[PET-OMat-S (machine-learned potential)] ordered AsSbSe1.5Te1.5 [Imm2] (remark: without LO-TO splitting): highest optical phonon frequency at Γ = 176 cm^-1
[MACE-MPA-0 (machine-learned potential)] ordered AlP0.4As0.6 [Imm2] (remark: without LO-TO splitting): highest optical phonon frequency at Γ = 413 cm^-1